Simulation summary

Calculations on FeNi5Cu2 (I4/mmm) with r²SCAN yield a volume per atom of 10.9 Å³/atom.
With r²SCAN, we obtain for Y2ScZnO (P4/mmm) a volume per atom of 19.4 Å³/atom.
With r²SCAN, we obtain for Ti3Sn (Pmmn) a volume per atom of 18.1 Å³/atom.
Calculations on Ca2Au4InGa3 (P-4m2) with r²SCAN yield a volume per atom of 21.1 Å³/atom.
Calculations on Ag3OsBr2Cl6 (C2/m) with r2SCAN+rVV10 yield a volume per atom of 24.0 Å³/atom.
Calculations on Zr4Ni3As8 (P-4m2) with r²SCAN yield a volume per atom of 17.1 Å³/atom.
With r2SCAN+rVV10, we obtain for Ag3Sn2GeTe6 (C2/m) a volume per atom of 26.4 Å³/atom.
Calculations on MnRhVO6 (P-31c) with r2SCAN+U yield a volume per atom of 9.5 Å³/atom.